Calculated properties

Formula, Symmetry, Method, Bulk elastic modulus [GPa]
CoGaO3, C2/m, DFT-r2SCAN, 195
LiNbIr6, Fm-3m, DFT-r2SCAN, 295